First-principles data

Compound & Space group & System & Functional & Remark & E_vac − E_CBM [eV] \\
\hline
rhombohedral GaInSe2 & R3m, #160 & isolated sheet, 1 monolayer & r²SCAN+D4 & doubtful & 4.28 \\
tetragonal KLi2PS4(100) surface & I-42m, #121 & d_slab = 13.0 Å & DFT-PBE & - & 3.35 \\